Computed values

compound & symmetry & case & functional & relative DMFT spectral weight of the magnetic ions at the poorer gap edge (taken as 0 for no gap or a gap set by a wide band) [%] & DMFT lasting moment m averaged over the Co sites [μ_B] \\
\hline
Co7B & Im-3m & double counting: fixed, bands: pbesol, kelvin: 600 & PBEsol+DMFT at 600 K with a fixed double counting & 0.00 & 0.97 \\